Simulation summary

Compound & Theory & Remark & Enthalpy change for the reaction at 298 K [kJ mol⁻¹] \\
\hline
the gas-phase reaction N2H4 → NH2NH + H & ωB97M(2)//PBE0-D3(BJ) & not checked against measurements & 342.4 \\